DFT results

According to RPBE//r²SCAN+rVV10, the etch step (*Ge)SiCl3 → *GeCl + SiCl2(g) (SiCl2 leaving; once the site has reacted with 2 Cl2; Ge in place of three of the site's Si neighbours) on Si(100)-(2×1):Cl with one Cl on each dimer atom (periodic surface cell, 1.18 nm² in area) (remark: r2SCAN+rVV10 missed its lab check on desorption; includes the strain of a crowded layer) has a ΔE_rxn (to separated products) of -0.32 eV.

According to RPBE//rev-vdW-DF2, the surface reaction N2(ads) → 2 N(ads) on Si-terminated MoSi2(112) (tetragonal phase) (remark: not checked against measurements; the surface itself rearranges) has a ΔE_rxn (species adsorbed separately) of -1.10 eV.

At the optB88-vdW//rev-vdW-DF2 level, the reaction Ru(hfac)2(CO)* → Ru(hfac)(CO)* + hfac* on Ru(0001) (hfac: hexafluoroacetylacetonate) (remark: this method puts whole depositions too far uphill) shows a ΔE_rxn (species adsorbed separately) of 0.13 eV.

At the RPBE//rev-vdW-DF2 level, the surface step CH2C(O)CHO* + O* → CH2C(O)CO* + OH* on the (111) face of copper (remark: not checked against measurements) shows a ΔE_rxn (species adsorbed separately) of 0.03 eV.

According to r²SCAN+rVV10//rev-vdW-DF2, the reaction cyclo[C(CH3)CH2CH2CH2CH2]* → cyclo[C(CH3)CH2CH2CH2CH]* + H* on Ir(111) (remark: not checked against measurements) has a ΔE_rxn (species adsorbed separately) of -0.49 eV.

According to RPBE//rev-vdW-DF2, splitting of chemisorbed MoBr4 into adsorbed MoBr3 and a bromine adatom on Si-terminated Mo3Si(110) (remark: this method puts whole depositions too far uphill) has a ΔE_rxn (species adsorbed separately) of -0.50 eV.

According to rev-vdW-DF2, the reaction Ni(dmap)2* → Ni(CH3N(CH3)CH2C(CH3)O)(dmap)* + H* on Al/Ni-terminated NiAl(110) (dmap: 1-dimethylamino-2-propoxide) (remark: this method puts whole depositions too far uphill) has a ΔE_rxn (species adsorbed separately) of -0.59 eV.

According to ωB97M-V//r²SCAN+rVV10, the reaction O-H* + O-SiH2(NEt2)* → (O)2SiH2* + HNEt2 (later ligand exchange; following O-H* + SiH2(NEt2)2 → O-SiH2(NEt2)* + HNEt2; the grafted Si is bonded to one O of the surface) on non-crystalline InGaZnO4 with 6.9 surface OH per nm² (slab model with a 1.16 nm² lateral cell) (remark: not checked against measurements; may be largely strain; one patch of a glass that a learned potential made) has a ΔE_rxn (separated products) of 1.65 eV, a ΔE_rxn (adsorbed products, before desorption) of 0.72 eV and a product desorption energy of 0.93 eV.

According to optB88-vdW//rev-vdW-DF2, the Ni(PF3)3* fragmentation step giving Ni(PF3)2* + PF3* on a NiSi(111) slab with an Ni/Si mixed termination (remark: this method puts whole depositions too far uphill) has a ΔE_rxn (species adsorbed separately) of -0.46 eV.

According to rev-vdW-DF2 on r²SCAN+rVV10 geometries, the reaction Si-C + HCl → Si-Cl + H-C of one molecule with one Si-C bond in carbon-bridged OSG (SiCOH) with bridging CH2:O = 1:3 (model Si32C16O48H32) (lowest among the bonds of this kind examined) (remark: the same calculation in r2SCAN+rVV10 missed its lab check on reaction energies; the glass is a bond-switching model) has a ΔE_rxn (vs. free molecule + empty glass, negative = favourable) of -1.01 eV.

According to optB88-vdW//rev-vdW-DF2, the reaction Rh(CH3C(O)CHC(CH2)O)(acac)* → Rh(acac)* + CH3C(O)CHC(CH2)O* on Si-terminated MnP-type RhSi(011) (axes b < a < c) (acac: acetylacetonate) (remark: this method puts whole depositions too far uphill) has a ΔE_rxn (species adsorbed separately) of -1.32 eV.

At the rev-vdW-DF2 level, the reaction Al(acac)(CH3)2* → Al(CH3)2* + acac* on Rh(111) (acac: acetylacetonate) (remark: this method puts whole depositions too far uphill; a bond is so stretched that an adsorbate may be little more than its pieces) shows a ΔE_rxn (species adsorbed separately) of 0.85 eV.

At the r²SCAN+rVV10//rev-vdW-DF2 level, the surface reaction Al(CH3CH(CH2)CH3)3F(ads) + TaF4(ads) → Al(CH3CH(CH2)CH3)2F(ads) + Ta(CH3CH(CH2)CH3)F4(ads) on Al3Ta(110) with Al termination (remark: this method puts whole depositions too far uphill) shows a ΔE_rxn (species adsorbed separately) of -0.50 eV.

At the rev-vdW-DF2 level, the surface reaction Al(CH3)2Cl2* + ScCl2* ⟶ Al(CH3)Cl2* + Sc(CH3)Cl2* on the Al/Sc-terminated Al3Sc(111) slab (remark: this method puts whole depositions too far uphill) shows a ΔE_rxn (species adsorbed separately) of -0.36 eV.

According to optB88-vdW//rev-vdW-DF2, splitting of chemisorbed COOH into adsorbed CO2 and a hydrogen adatom on Si-terminated TaSi2(10-12) (remark: not checked against measurements; the surface itself rearranges) has a ΔE_rxn (species adsorbed separately) of -0.20 eV.

At the optB88-vdW//rev-vdW-DF2 level, *Al(CH3)2F → *Al(CH3)2 + *F on the Al/Ir-terminated IrAl(110) facet (remark: this method puts whole depositions too far uphill) shows a ΔE_rxn (species adsorbed separately) of 1.01 eV.